Relaxed structures from a DFT study of interstitial Hf at the Lomer edge dislocation in Si (Fd-3m)

They can include metastable forms and reference structures, such as a clean host or a free molecule. Learned potentials proposed many of the starting structures, and made any amorphous part.

The defect in the dipole's cell (HfSi560, charge +2, net moment 0.1 μB), relaxed in r2SCAN:
561
Lattice="19.118 -19.3038 -1.9265 19.1181 19.3038 1.9234 0 0 15.3992" pbc="T T T"
Si 19.23 -17.238 0.002
Si 21.238 -15.857 -0.002
Si 17.454 -15.788 0.016
Si 15.894 -11.681 -0.002
Si 19.633 -11.73 -0.001
Si 23.465 -11.732 -0.003
Si 12.124 -11.565 -0.003
Si 25.441 -10.37 -0.003
Si 14.047 -10.298 -0.002
Si 17.781 -10.318 -0.003
Si 21.551 -10.339 -0.003
Si 8.268 -6.477 -0.001
Si 12.102 -6.476 -0.002
Si 15.805 -6.314 -0.003
Si 19.496 -6.2 -0.004
Si 23.339 -6.188 -0.004
Si 27.24 -6.095 -0.004
Si 31.254 -6.016 -0.004
Si 10.187 -5.237 -0.002
Si 6.489 -5.024 -0.001
Si 13.884 -5.022 -0.002
Si 17.553 -4.813 -0.003
Si 21.352 -4.809 -0.003
Si 25.209 -4.759 -0.004
Si 29.174 -4.686 -0.003
Si 33.343 -4.726 -0.004
Hf 29.662 -1.543 -0.006
Si 9.001 -1.243 -0.002
Si 11.379 -1.243 -0.001
Si 5.428 -0.762 -0.002
Si 14.957 -0.76 -0.002
Si 1.579 -0.703 -0.002
Si 18.821 -0.707 -0.002
Si 22.681 -0.676 -0.003
Si 35.976 -0.659 -0.005
Si 26.604 -0.588 -0.003
Si 32.35 -0.405 -0.004
Si 31.806 -1.731 1.837
Si 18.876 -18.584 1.923
Si 17.612 -14.454 1.941
Si 21.406 -14.489 1.924
Si 19.554 -13.085 1.93
Si 23.402 -13.13 1.923
Si 15.831 -12.992 1.923
Si 10.188 -9.02 1.923
Si 14.04 -9.015 1.923
Si 17.771 -8.985 1.923
Si 21.536 -8.956 1.925
Si 25.424 -8.948 1.93
Si 29.301 -8.918 1.92
Si 8.26 -7.751 1.924
Si 12.119 -7.75 1.924
Si 15.883 -7.624 1.924
Si 19.612 -7.562 1.924
Si 23.448 -7.574 1.928
Si 27.341 -7.503 1.935
Si 10.187 -3.994 1.924
Si 6.588 -3.725 1.924
Si 13.787 -3.723 1.923
Si 17.353 -3.459 1.922
Si 21.153 -3.443 1.923
Si 25.03 -3.369 1.917
Si 33.543 -3.315 1.899
Si 29.042 -3.226 1.918
Si 8.504 -2.475 1.923
Si 11.872 -2.474 1.925
Si 5 -2.094 1.924
Si 15.378 -2.091 1.924
Si 19.16 -2.048 1.925
Si 22.98 -2.022 1.927
Si 35.628 -2.01 1.922
Si 26.9 -1.937 1.936
Si 7.947 1.901 1.924
Si 12.441 1.901 1.924
Si 3.958 2.029 1.925
Si 16.437 2.026 1.924
Si 20.295 2.054 1.925
Si 24.091 2.097 1.933
Si 27.658 2.419 1.925
Si 31.03 2.453 1.939
Si 10.193 3.12 1.923
Si 6.056 3.352 1.923
Si 14.335 3.35 1.924
Si 18.282 3.441 1.925
Si 22.109 3.464 1.926
Si 25.73 3.683 1.911
Si 32.944 3.724 1.921
Si 29.329 3.96 1.907
Si 8.255 7.489 1.923
Si 12.127 7.493 1.923
Si 16.033 7.577 1.924
Si 19.876 7.563 1.924
Si 23.617 7.609 1.921
Si 27.382 7.734 1.921
Si 10.188 8.935 1.923
Si 14.053 8.945 1.923
Si 17.954 8.961 1.923
Si 21.728 8.976 1.922
Si 25.46 9.001 1.922
Si 29.312 9.005 1.921
Si 23.683 12.988 1.923
Si 16.113 13.141 1.923
Si 19.983 13.106 1.923
Si 18.124 14.503 1.922
Si 21.935 14.488 1.922
Si 34.609 2.171 1.973
Si 19.218 -17.243 3.849
Si 21.229 -15.861 3.847
Si 15.89 -11.681 3.848
Si 12.12 -11.568 3.847
Si 14.043 -10.3 3.848
Si 17.779 -10.319 3.848
Si 8.269 -6.478 3.849
Si 12.104 -6.476 3.848
Si 15.81 -6.312 3.848
Si 19.509 -6.196 3.849
Si 23.371 -6.169 3.849
Si 27.32 -6.04 3.849
Si 31.28 -6.015 3.831
Si 10.188 -5.238 3.849
Si 6.49 -5.025 3.849
Si 13.887 -5.022 3.849
Si 17.561 -4.813 3.848
Si 21.37 -4.806 3.85
Si 33.345 -4.713 3.83
Si 8.999 -1.243 3.849
Si 11.378 -1.242 3.85
Si 5.422 -0.762 3.849
Si 14.958 -0.76 3.849
Si 1.564 -0.705 3.85
Si 35.941 -0.659 3.849
Si 32.042 -0.502 3.84
Si 7.551 0.552 3.849
Si 12.831 0.552 3.849
Si 3.619 0.675 3.849
Si 16.769 0.674 3.85
Si 10.194 4.581 3.849
Si 6.176 4.748 3.849
Si 14.212 4.748 3.849
Si 18.104 4.811 3.849
Si 25.623 4.994 3.838
Si 33.021 5.022 3.849
Si 29.318 5.211 3.837
Si 8.233 6.044 3.849
Si 12.152 6.046 3.849
Si 16.104 6.175 3.849
Si 19.971 6.197 3.85
Si 23.694 6.29 3.842
Si 27.4 6.453 3.841
Si 31.232 6.462 3.844
Si 21.727 10.312 3.848
Si 25.456 10.285 3.847
Si 14.055 10.382 3.845
Si 17.956 10.351 3.848
Si 16.039 11.742 3.848
Si 19.884 11.739 3.848
Si 23.615 11.676 3.847
Si 12.121 11.833 3.842
Si 22.14 15.842 3.848
Si 18.337 15.872 3.846
Si 20.341 17.259 3.846
Si 17.418 -15.824 3.853
Si 19.635 -11.726 3.853
Si 23.465 -11.732 3.851
Si 25.44 -10.373 3.854
Si 21.552 -10.338 3.852
Si 25.256 -4.741 3.852
Si 29.286 -4.585 3.872
Si 18.824 -0.706 3.85
Si 22.692 -0.668 3.854
Si 26.63 -0.552 3.857
Si 20.639 0.713 3.851
Si 24.507 0.761 3.854
Si 34.155 0.796 3.864
Si 28.14 1.198 3.853
Si 30.524 1.225 3.857
Si 21.921 4.815 3.851
Si 18.864 -18.589 5.771
Si 17.599 -14.469 5.771
Si 21.403 -14.492 5.772
Si 19.545 -13.095 5.772
Si 23.399 -13.133 5.773
Si 15.829 -12.994 5.772
Si 10.188 -9.021 5.773
Si 14.039 -9.016 5.772
Si 17.773 -8.984 5.772
Si 21.545 -8.947 5.772
Si 25.439 -8.931 5.774
Si 29.31 -8.911 5.769
Si 8.26 -7.752 5.774
Si 12.119 -7.75 5.773
Si 15.883 -7.625 5.773
Si 19.616 -7.561 5.773
Si 23.46 -7.566 5.774
Si 27.363 -7.48 5.776
Si 10.188 -3.993 5.774
Si 6.583 -3.724 5.774
Si 13.792 -3.722 5.773
Si 17.369 -3.457 5.772
Si 21.195 -3.435 5.773
Si 25.142 -3.342 5.774
Si 33.479 -3.335 5.768
Si 29.315 -3.085 5.769
Si 8.502 -2.476 5.773
Si 11.875 -2.475 5.774
Si 4.991 -2.096 5.773
Si 15.388 -2.093 5.774
Si 19.182 -2.049 5.774
Si 23.038 -2.021 5.775
Si 35.586 -2.014 5.77
Si 27.041 -1.901 5.775
Si 31.595 -1.88 5.753
Si 7.944 1.901 5.774
Si 12.44 1.902 5.774
Si 3.952 2.027 5.774
Si 16.436 2.027 5.774
Si 20.293 2.056 5.775
Si 24.093 2.095 5.776
Si 34.557 2.12 5.782
Si 27.631 2.453 5.768
Si 31.013 2.472 5.775
Si 10.192 3.12 5.774
Si 6.052 3.35 5.774
Si 14.334 3.35 5.774
Si 18.28 3.441 5.775
Si 22.11 3.459 5.775
Si 25.71 3.702 5.769
Si 32.935 3.719 5.771
Si 29.316 3.975 5.768
Si 8.257 7.492 5.774
Si 12.128 7.495 5.773
Si 16.033 7.579 5.773
Si 19.876 7.564 5.774
Si 23.619 7.605 5.769
Si 27.382 7.729 5.768
Si 10.191 8.938 5.773
Si 14.053 8.948 5.772
Si 17.954 8.961 5.773
Si 21.73 8.973 5.771
Si 25.461 8.998 5.77
Si 29.31 9.004 5.771
Si 23.684 12.987 5.773
Si 19.984 13.106 5.773
Si 16.114 13.151 5.767
Si 18.125 14.502 5.77
Si 21.935 14.487 5.772
Si 19.217 -17.244 7.693
Si 21.228 -15.863 7.694
Si 17.417 -15.825 7.689
Si 15.891 -11.682 7.696
Si 19.637 -11.725 7.69
Si 23.468 -11.729 7.695
Si 12.12 -11.569 7.697
Si 25.445 -10.366 7.695
Si 14.044 -10.3 7.698
Si 17.779 -10.32 7.696
Si 21.554 -10.336 7.693
Si 8.269 -6.477 7.698
Si 12.105 -6.475 7.697
Si 15.813 -6.311 7.696
Si 19.516 -6.193 7.696
Si 23.384 -6.164 7.696
Si 27.345 -6.024 7.696
Si 31.278 -6.017 7.696
Si 10.188 -5.238 7.698
Si 6.489 -5.025 7.698
Si 13.889 -5.022 7.698
Si 17.566 -4.814 7.697
Si 21.381 -4.806 7.696
Si 25.275 -4.74 7.696
Si 33.345 -4.73 7.696
Si 29.313 -4.556 7.696
Si 8.999 -1.243 7.698
Si 11.378 -1.242 7.699
Si 5.418 -0.763 7.698
Si 14.961 -0.761 7.697
Si 1.554 -0.707 7.698
Si 18.83 -0.706 7.697
Si 22.705 -0.666 7.697
Si 35.922 -0.663 7.694
Si 26.653 -0.547 7.696
Si 31.985 -0.54 7.695
Si 7.548 0.551 7.698
Si 12.832 0.551 7.698
Si 3.614 0.673 7.698
Si 16.771 0.673 7.699
Si 20.645 0.712 7.698
Si 24.52 0.761 7.697
Si 34.12 0.776 7.694
Si 28.132 1.225 7.696
Si 30.514 1.234 7.695
Si 10.194 4.582 7.698
Si 6.176 4.748 7.698
Si 14.211 4.75 7.699
Si 18.101 4.813 7.699
Si 21.919 4.815 7.698
Si 25.613 5.003 7.697
Si 33.021 5.021 7.695
Si 29.312 5.22 7.696
Si 8.234 6.045 7.699
Si 12.152 6.048 7.698
Si 16.102 6.178 7.699
Si 19.97 6.197 7.699
Si 23.687 6.296 7.698
Si 27.394 6.458 7.696
Si 31.231 6.461 7.696
Si 21.729 10.309 7.698
Si 25.458 10.281 7.697
Si 14.056 10.387 7.694
Si 17.955 10.354 7.696
Si 16.039 11.747 7.694
Si 19.886 11.737 7.697
Si 23.616 11.673 7.697
Si 12.127 11.842 7.693
Si 22.126 15.843 7.697
Si 18.306 15.87 7.697
Si 20.32 17.255 7.696
Si 18.875 -18.585 9.619
Si 17.611 -14.455 9.601
Si 21.406 -14.491 9.616
Si 19.553 -13.086 9.611
Si 23.401 -13.133 9.617
Si 15.831 -12.994 9.62
Si 10.189 -9.02 9.622
Si 14.041 -9.015 9.621
Si 17.774 -8.984 9.619
Si 21.543 -8.951 9.619
Si 25.439 -8.932 9.618
Si 29.31 -8.912 9.623
Si 8.26 -7.751 9.623
Si 12.12 -7.75 9.623
Si 15.885 -7.625 9.621
Si 19.616 -7.561 9.619
Si 23.458 -7.568 9.617
Si 27.363 -7.481 9.615
Si 10.188 -3.993 9.623
Si 6.583 -3.724 9.623
Si 13.792 -3.722 9.621
Si 17.369 -3.457 9.62
Si 21.194 -3.435 9.619
Si 25.142 -3.342 9.618
Si 33.479 -3.336 9.624
Si 29.315 -3.085 9.623
Si 8.502 -2.476 9.622
Si 11.875 -2.475 9.623
Si 4.991 -2.095 9.623
Si 15.388 -2.093 9.622
Si 19.182 -2.049 9.621
Si 23.038 -2.021 9.619
Si 35.586 -2.014 9.62
Si 27.041 -1.901 9.618
Si 31.595 -1.88 9.638
Si 7.945 1.901 9.622
Si 12.44 1.902 9.622
Si 3.952 2.026 9.621
Si 16.436 2.027 9.622
Si 20.293 2.056 9.621
Si 24.093 2.095 9.619
Si 34.557 2.119 9.606
Si 27.631 2.453 9.623
Si 31.013 2.471 9.616
Si 10.192 3.12 9.622
Si 6.052 3.35 9.621
Si 14.334 3.351 9.623
Si 18.28 3.441 9.623
Si 22.11 3.459 9.622
Si 25.71 3.701 9.624
Si 32.935 3.718 9.619
Si 29.316 3.975 9.623
Si 8.259 7.495 9.622
Si 12.129 7.498 9.622
Si 16.032 7.582 9.623
Si 19.874 7.566 9.623
Si 23.619 7.605 9.626
Si 27.382 7.729 9.624
Si 10.193 8.943 9.622
Si 14.053 8.953 9.623
Si 17.952 8.965 9.623
Si 21.73 8.973 9.625
Si 25.461 8.997 9.624
Si 29.31 9.003 9.622
Si 23.683 12.988 9.622
Si 16.117 13.144 9.623
Si 19.983 13.106 9.622
Si 18.121 14.499 9.622
Si 21.933 14.486 9.622
Si 19.23 -17.239 11.541
Si 21.238 -15.857 11.543
Si 17.454 -15.788 11.526
Si 15.893 -11.681 11.544
Si 19.633 -11.731 11.542
Si 23.465 -11.734 11.541
Si 12.124 -11.565 11.546
Si 25.439 -10.373 11.538
Si 14.047 -10.298 11.546
Si 17.781 -10.319 11.544
Si 21.55 -10.341 11.542
Si 8.269 -6.476 11.547
Si 12.105 -6.475 11.547
Si 15.81 -6.312 11.545
Si 19.509 -6.196 11.543
Si 23.37 -6.171 11.542
Si 27.319 -6.041 11.542
Si 10.188 -5.237 11.548
Si 6.489 -5.024 11.548
Si 13.887 -5.022 11.547
Si 17.561 -4.813 11.545
Si 21.37 -4.807 11.543
Si 25.255 -4.742 11.54
Si 29.286 -4.586 11.519
Si 8.999 -1.243 11.547
Si 11.378 -1.242 11.548
Si 5.422 -0.763 11.547
Si 14.958 -0.76 11.546
Si 1.563 -0.705 11.545
Si 18.824 -0.706 11.544
Si 22.692 -0.668 11.54
Si 35.94 -0.66 11.541
Si 26.63 -0.552 11.536
Si 7.551 0.552 11.547
Si 12.831 0.551 11.547
Si 3.619 0.675 11.546
Si 16.768 0.674 11.547
Si 20.639 0.713 11.544
Si 24.507 0.761 11.54
Si 34.155 0.796 11.526
Si 28.139 1.198 11.538
Si 30.523 1.225 11.534
Si 10.195 4.582 11.546
Si 6.177 4.748 11.545
Si 14.212 4.749 11.548
Si 18.103 4.812 11.547
Si 21.92 4.816 11.545
Si 33.02 5.021 11.541
Si 8.235 6.046 11.546
Si 12.153 6.048 11.547
Si 16.103 6.177 11.548
Si 19.971 6.198 11.547
Si 31.232 6.461 11.547
Si 21.727 10.313 11.548
Si 25.456 10.285 11.547
Si 17.954 10.354 11.55
Si 19.884 11.739 11.548
Si 23.614 11.675 11.547
Si 22.126 15.843 11.546
Si 18.306 15.87 11.547
Si 20.32 17.255 11.546
Si 31.279 -6.015 11.561
Si 33.344 -4.712 11.562
Si 32.042 -0.502 11.551
Si 25.623 4.994 11.556
Si 29.318 5.211 11.554
Si 23.694 6.289 11.553
Si 27.4 6.453 11.551
Si 14.055 10.387 11.551
Si 16.038 11.748 11.552
Si 12.127 11.842 11.552
Si 34.609 2.171 13.417
Si 18.897 -18.576 13.471
Si 17.607 -14.46 13.47
Si 21.407 -14.49 13.47
Si 19.551 -13.089 13.47
Si 23.402 -13.13 13.469
Si 15.834 -12.99 13.471
Si 10.189 -9.018 13.472
Si 14.041 -9.015 13.471
Si 17.771 -8.986 13.469
Si 21.535 -8.957 13.467
Si 25.424 -8.948 13.462
Si 29.301 -8.919 13.472
Si 8.26 -7.75 13.473
Si 12.12 -7.749 13.472
Si 15.884 -7.624 13.471
Si 19.612 -7.562 13.469
Si 23.448 -7.575 13.464
Si 27.341 -7.503 13.457
Si 10.188 -3.993 13.472
Si 6.588 -3.724 13.473
Si 13.787 -3.723 13.471
Si 17.353 -3.46 13.47
Si 21.153 -3.444 13.469
Si 25.029 -3.37 13.475
Si 33.543 -3.315 13.492
Si 29.041 -3.227 13.474
Si 8.504 -2.475 13.472
Si 11.873 -2.475 13.473
Si 5 -2.094 13.473
Si 15.379 -2.091 13.472
Si 19.16 -2.049 13.471
Si 22.98 -2.023 13.467
Si 35.628 -2.01 13.469
Si 26.899 -1.938 13.456
Si 7.947 1.901 13.471
Si 12.441 1.902 13.472
Si 3.958 2.028 13.47
Si 16.437 2.026 13.472
Si 20.295 2.054 13.47
Si 24.091 2.097 13.462
Si 27.657 2.418 13.467
Si 31.03 2.453 13.452
Si 10.194 3.12 13.471
Si 6.056 3.352 13.47
Si 14.335 3.351 13.473
Si 18.282 3.442 13.473
Si 22.109 3.464 13.471
Si 25.73 3.683 13.483
Si 32.944 3.723 13.469
Si 29.329 3.96 13.485
Si 8.256 7.491 13.471
Si 12.128 7.495 13.473
Si 16.033 7.579 13.473
Si 19.876 7.563 13.473
Si 23.617 7.609 13.473
Si 27.381 7.734 13.471
Si 10.19 8.938 13.472
Si 14.053 8.948 13.473
Si 17.954 8.961 13.473
Si 21.728 8.975 13.473
Si 25.46 9.001 13.472
Si 29.312 9.005 13.472
Si 23.683 12.989 13.472
Si 19.983 13.107 13.472
Si 16.114 13.151 13.479
Si 18.124 14.503 13.474
Si 21.934 14.488 13.472
Si 31.807 -1.73 13.555
Si 7.554 0.553 15.397
Si 12.831 0.552 15.398
Si 3.628 0.678 15.397
Si 16.768 0.675 15.398
Si 20.635 0.716 15.397
Si 24.475 0.783 15.397
Si 34.323 0.945 15.395
Si 28.164 1.163 15.396
Si 30.609 1.206 15.395
Si 10.194 4.581 15.397
Si 6.176 4.748 15.396
Si 14.212 4.748 15.398
Si 18.104 4.811 15.398
Si 21.922 4.814 15.398
Si 25.62 4.999 15.396
Si 33.027 5.022 15.395
Si 29.319 5.222 15.395
Si 8.234 6.044 15.396
Si 12.152 6.046 15.397
Si 16.104 6.175 15.398
Si 19.972 6.197 15.398
Si 23.691 6.293 15.397
Si 27.398 6.459 15.396
Si 31.238 6.464 15.395
Si 21.726 10.313 15.397
Si 25.456 10.286 15.396
Si 14.054 10.382 15.4
Si 17.956 10.351 15.398
Si 16.039 11.742 15.398
Si 19.883 11.739 15.397
Si 23.614 11.676 15.397
Si 12.121 11.833 15.403
Si 22.139 15.843 15.397
Si 18.337 15.873 15.398
Si 20.341 17.259 15.396
